How well do first-principles methods describe Zr3Fe3C (Fd-3m)?

Lattice constant a: calculated: PBE 11.91 Å | expt.: 11.9 Å (eta (filled Ti2Ni type))